HgCdSeTe (space group P4̄m2, no. 115), Pmm2 ordering, 33% unlike pairs | HSE06 (remark: doubtful: it includes the strain energy of another functional's geometry) | energy relative to the P-4m2 order 0.005 meV/atom
AgGaTe₂ (space group F4̄3m, no. 216) | mBEEF (remark: doubtful: it includes the strain energy of another functional's geometry) | energy relative to the P-4m2 order 77.90 meV/atom
Mn₂IrCo₂PdGa₂ (space group Pmmm, no. 47) | MACE-MPA-0 (machine-learned potential) | energy relative to the P-4m2 order 28.95 meV/atom
Rb2CaMgSb2 (space group P21/m) | N12 (remark: doubtful: it includes the strain energy of another functional's geometry) | energy relative to the P-4m2 order 11.34 meV/atom